{"compound": "nitrogen on the oxygen site with added hydrogen near the interface of a-HfO2 on a-In2O3", "system": "at a depth of 5.5 Å in amorphous In2O3 from interface 1", "method": "r2SCAN", "remark": "one site in one model; includes a wider rearrangement of the stack; an unsure charge correction; the passivant doesn't stay bonded at the defect; not checked against measurements", "passivation reaction energy referenced to H2 molecules, with the Fermi level at mid-gap of amorphous In2O3 (negative = exothermic) [eV]": -2.35}
{"compound": "surface Al(CH3)2Cl splitting into Al(CH3)Cl and CH3, all adsorbed, on Al/Rh-terminated RhAl(110) precovered with 5.9 Cl per nm²", "system": "in-plane cell area 1.01 nm²", "method": "r2SCAN+rVV10//rev-vdW-DF2", "remark": "the same calculation in rev-vdW-DF2 missed its lab check on clean surfaces' barriers; the barrier may be too high, as the path starts above the reactants' lowest state; the layer rearranges into a higher form than its reference, and a lower one may exist", "transition-state energy referenced to the vapour-phase reactant [eV]": -0.67, "transition-state destabilization relative to the clean surface, both energies referenced to the gas (positive = less stable) [eV]": 1.17}
{"compound": "antipolar orthorhombic (Pbca) Hf0.5Zr0.5O2 with Ga on 9.38% of the cation sites and V on 9.38% of the cation sites", "system": "stress-free, one quasi-random Hf13Zr13Ga3V3O64 cell", "method": "PBEsol", "remark": "not checked against measurements", "shortest cell edge in the pseudocubic setting [Å]": 4.957, "intermediate pseudocubic lattice parameter [Å]": 5.021, "longest pseudocubic lattice parameter [Å]": 5.187}
{"compound": "the gas-phase dissociative electron attachment e⁻ + SiF3(hmds) → SiF3⁻ + hmds", "system": "hmds: bis(trimethylsilyl)amido", "method": "r2SCAN-D4//ωB97X-D3(BJ)", "remark": "not checked against measurements", "thermodynamic energy threshold E_thr at 0 K [eV]": 2.87}
{"compound": "polar orthorhombic (Pca21) ZrO2 with Be on 3.12% of the cation sites and compensating vacancies on 1.56% of the O sites", "system": "(001) film at -2% biaxial strain, one quasi-random Zr31BeO63 cell, lowest unconstrained path found for polarization reversal in 32 formula units", "method": "HSE06 on r2SCAN+rVV10 geometries", "theoretical band-gap energy (at the transition state) [eV]": 5.48}
{"compound": "α-cristobalite SiO2(101) at a hydroxyl coverage of 4.9 nm⁻² (one OH per silanol Si)", "system": "reaction O-GaEt2* + O → O-GaEt(CH2CH2)* + OH (hydrogen abstraction by a radical; following O-H* + GaEt3 → O-GaEt2* + C2H6; the grafted Ga is bonded to one O and one OH of the surface), in-plane supercell area of 1.63 nm²", "method": "r2SCAN+rVV10", "theoretical energy gap of the unreacted thin slab including surface states [eV]": 4.67, "theoretical thin-slab E_g including surface states after reaction and desorption of any gaseous byproduct [eV]": 2.29}
{"compound": "cubic TaC", "space_group": "Fm-3m, no. 225", "system": "one P atom captured by the Ta monovacancy, P at a site neighboring 3 C", "method": "r2SCAN", "lowest of the three local vibrational mode energies of P (host atoms fixed) [meV]": 36, "P vibrational energy ħω (middle of three modes, frozen host lattice) [meV]": 42, "vibrational quantum hν of P in a rigid host (stiffest of three modes) [meV]": 42}
{"compound": "AB-type thermal ALD of Rh on Rh(111) (A = [RhCl(CO)2]2, B = N2H4)", "system": "doses: 10 Pa for 2 s then 100 Pa for 10 s, with 5 s purges", "method": "a mean-field microkinetic model on rev-vdW-DF2 (worse than guessing on published processes)", "remark": "this model missed its lab check; the model has no sink for the precursor's carbon, so any that stays limits growth; unlimited, CVD-like growth from an endless supply of gas", "net growth per cycle (GPC) of Rh at 400 °C [atoms/nm²]": 230}
{"compound": "aqueous [Co(C10H12N2O8)]⁻", "system": "octahedral, singlet, ligand bound by 2 amine N and 4 carboxyl O; ligand, in any protonation state: ethylenediaminetetraacetate", "method": "ωB97M-V/SMD//B3LYP-D4 with no outer waters", "Co charge in Knizia's intrinsic atomic orbital scheme [e]": 1.35, "intrinsic atomic orbital charge on the ethylenediaminetetraacetate ligand [e]": -2.35}
{"compound": "HfO2, tetragonal, S.G. P42/nmc, cation sites 3.12% Ca and 3.12% W", "system": "no applied stress, one SQS realization with cell contents Hf30CaWO64", "method": "PBEsol", "remark": "the same calculation in r2SCAN+rVV10 missed its lab check; the tetragonal cell is distorted, and is tetragonal only on average; linear only in small fields", "mean static relative permittivity at constant strain": 65.0, "ε_min^S (static, smallest principal value)": 20.7, "intermediate principal value of the clamped static dielectric tensor": 46.3, "maximum principal value of the clamped static dielectric tensor (constant strain)": 127.9}
{"compound": "a-InGaZnO4 at a low density of 4.75 g/cm³", "system": "O atom (bonded to 2 Ga and 1 Zn; to 1 Ga and 2 Zn without the defect; 2.49 Å from the defect) at an O vacancy (charge 0; the missing O was bonded to 2 In and 1 Ga; nearest metals Ga at 1.4 Å, In at 2.0 Å, In at 2.0 Å, Ga at 3.1 Å and Zn at 3.1 Å)", "method": "r2SCAN", "remark": "such values missed their lab check; a learned potential made the glass; the sign means little, as η is near 1", "¹⁷O C_Q [MHz]": -4.73, "EFG tensor asymmetry": 0.93}
{"compound": "cubic Ag", "space_group": "Fm-3m, no. 225", "system": "Ni impurity", "method": "RPBE on r2SCAN geometries", "remark": "the same calculation in r2SCAN missed its lab check on differences between solutes", "equilibrium vacancy-mechanism diffusion activation energy Q, measured from its lowest-energy site [eV]": 1.55}
{"compound": "bare monoclinic ZrO2(-111)", "system": "Co atom (bonded to 7 C, and to Zr of the surface) of intact adsorbed CoCp(CO)2, coverage 0.75 per nm²", "method": "r2SCAN+rVV10", "smallest bonded Co–C distance [Å]": 1.66, "largest bond length d(Co–C) [Å]": 2.11, "adsorbate–substrate bond distance d(Co–Zr) [Å]": 3.34, "height h above the top non-H atom of the adsorbate-free slab [Å]": 1.9}
{"compound": "second transition state in the aqueous cleavage of the Si-O bond of Si(CH2CH2CF3)(CH3)2-OSiH3 (a cluster model of a silylated oxide or low-k film) by HF2⁻", "system": "3 further explicit waters, etchant at 1 mol/L, associative path; at this point: Si-O breaks and H transfer", "method": "B3LYP-D4/C-PCM", "r(Si–O_leaving) [Å]": 2.336, "magnitude of the imaginary vibrational frequency [1/cm]": 108}
{"compound": "bixbyite Y2O3", "system": "silicon replacing yttrium, on Y bonded to 6 O at 2.28 Å on average, magnetization 0 μB per cell at charge -1 and 1 μB per cell at charge -2, not the lowest-energy form at charge -1", "method": "r2SCAN", "remark": "it has rearranged away from the named sites; the host also self-traps holes; such barriers missed their lab check, and real ones can be far lower", "activation barrier for capture of a hole at charge -2, Marcus model [eV]": 2.33}
{"compound": "bare Pt(111)", "system": "ordered monolayer of the phosphonic acid C7H9O3P (R-PO(OH)2 → RPO3H* + ½ H2, R = benzyl)", "method": "rev-vdW-DF2", "remark": "not checked against measurements; a small difference, which magnifies errors", "grafting energy per additional molecule between grafting densities of 4.28 and 5.00 nm⁻² (negative = favourable) [eV]": 0.2}
{"compound": "N_O point defect close to the interface of amorphous Al2O3 on amorphous InGaZnO4", "system": "at a depth of 0.6 Å in amorphous InGaZnO4 from interface 2", "method": "r2SCAN", "remark": "one site in one model; one charge is only metastable; the glass itself may hold the carrier; includes a wider rearrangement of the stack; an unsure charge correction; its depth differs with its charge; the same calculation in HSE06 missed its lab check", "ε(+4/+3) − E_VBM, a-InGaZnO4 [eV]": 1.67}
{"compound": "trigonal Ta2C", "space_group": "P-3m1, no. 164", "system": "Sn impurity, rich limits from the elemental reference phases or the onset of spontaneous vacancy formation, neglecting secondary compound phases", "method": "r2SCAN", "remark": "not checked against measurements", "equilibrium interstitial diffusion activation energy Q in the Ta-rich limit, measured from its lowest-energy site [eV]": 8.78, "equilibrium interstitial diffusion activation energy Q in the C-rich limit, measured from its lowest-energy site [eV]": 9.88}
{"compound": "Ni(dmap)2 adsorbed on Ni/Si-terminated NiSi(111) precovered with 7.8 Ni per nm²", "system": "1.54 nm² cell, dmap: 1-dimethylamino-2-propoxide", "method": "rev-vdW-DF2", "remark": "this method missed its lab check on clean surfaces", "energy of adsorption (negative = exothermic) [eV]": -3.25}
{"compound": "unpassivated β-Si3N4(0001)", "system": "reaction WF5* → WF4* + F* (further dissociation; following WF6 → WF5* + F*; the grafted W is bonded to three N of the surface), A = 1.50 nm² per surface cell", "method": "r2SCAN+rVV10", "remark": "not checked against measurements; the starting surface has a lower form", "reaction energy [eV]": -1.96, "reaction energy for forming the product at the most favorable site found [eV]": -2.11}
{"compound": "dissociative electron attachment to SiCl3(hexafluoroacetylacetonate) in the gas phase, giving SiCl3 + the hexafluoroacetylacetonate anion", "system": "hfac: hexafluoroacetylacetonato", "method": "PBE0-D3(BJ)//ωB97X-D3(BJ)", "remark": "not checked against measurements", "thermodynamic energy threshold E_thr at 0 K [eV]": 0.00}
{"compound": "H-elimination step cyclo[CH2CH2CH2CH2CH2]* → cyclo[CH2CH2CH2CH2CH]* + H* on a RuAl(110) slab with Al/Ru termination", "method": "harmonic transition-state theory on RPBE//rev-vdW-DF2", "remark": "the reactant is unbound in this method, so this means little", "log₁₀ of the forward rate constant k_f (s⁻¹) at 200 °C": 4.4, "log₁₀ of the forward rate constant k_f (s⁻¹) at 300 °C": 5.8, "log₁₀ of the forward rate constant k_f (s⁻¹) at 400 °C": 6.9}
{"compound": "diamond cubic Si", "space_group": "Fd-3m", "system": "S on Si's site next to interstitial F, charge 0, spin 1/2, about Cs symmetry, nucleus: S with 3 Si at 2.31 Å and 1 F at 2.47 Å, part of the defect, 2.31 Å from the atom with the most spin", "method": "HSE06", "remark": "probably depends on the cell's size; sensitive to the k-mesh; the isotropic part lacks core polarization", "smallest-magnitude principal component of A(³³S) [MHz]": 100, "³³S HFC tensor principal component (intermediate in magnitude) [MHz]": 101, "³³S principal hyperfine coupling constant of largest magnitude [MHz]": 111}
{"compound": "gas-phase formation of Mo(NH2)2Cl2 and HCl from Mo(NH2)Cl3 and NH3 by protonolysis", "method": "ωB97X-D3(BJ)", "length of the reacting Mo–Cl bond in the first reactant [Å]": 2.25, "MBO of the reacting Mo–Cl bond in reactant 1": 1.11, "net charge on the Mo atom in reactant 1 by Hirshfeld partitioning [e]": 0.65, "R_H–N (reacting bond in reactant 2) [Å]": 1.01, "BO_Mayer(H–N) of the reacting bond in reactant 2": 1.00}